Simulation summary

α-quartz SiO₂(0001) surface with 9.7 geminal OH groups per nm², etch step (*O)2SiF2 + HBr(g) → (*O)SiBrF2 + *OH (HBr breaking the Si-O back bond), in-plane cell area of 1.44 nm²
functional: r2SCAN+rVV10
remark: not checked against measurements
adsorption energy before reaction (negative if bound): -0.53 eV
reaction energy (from the separated reactants to the product): 0.66 eV
reaction energy (from the separated reactants to the product, at the best site found): 0.27 eV

Br-terminated Si(001)-(2×1), reaction H2(g) + Br* → H* + HBr(g) (exchange with a surface group; the two bonds swap partners) at a surface Si atom, surface supercell of 2.36 nm²
functional: RPBE//r2SCAN+rVV10
remark: not checked against measurements
adsorption energy before reaction (negative if bound): 0.01 eV
reaction energy (from the separated reactants to the separated products): 0.38 eV
reaction energy (from the separated reactants to the adsorbed products, before desorption): 0.41 eV
desorption energy of the gaseous product: -0.03 eV